Tsu-Esaki tunnelling with the PBEsol/HSE06 barrier and PBEsol band mass predicts that TiN on 2.1 nm HfO2 and 0.5 nm SiO2, cap plane with 1 Y, oxygen plane with 3 N, contact plane with 4 Mo has a decimal logarithm of the gate-oxide leakage current density of -5.40 A/cm².